Q: What does DFT-r2SCAN give for tetragonal Rh2InSn intermetallic (P4/mmm)?
A: The absorptive part ε_2 of the interband dielectric function averaged from 800 to 2500 nm is 15.

Task: estimate the DFT-r2SCAN result for CoAuGe2 (R-3m).
Answer: absorptive part ε_2 of the interband dielectric function averaged from 800 to 2500 nm 29

Task: estimate the DFT-r2SCAN result for orthorhombic magnesium iridium silicide (MgIrSi) (Pnma).
Answer: absorptive part ε_2 of the interband dielectric function averaged from 800 to 2500 nm 20

Task: estimate the DFT-r2SCAN result for orthorhombic Pd2PtAg5 intermetallic (Pbam).
Answer: absorptive part ε_2 of the interband dielectric function averaged from 800 to 2500 nm 32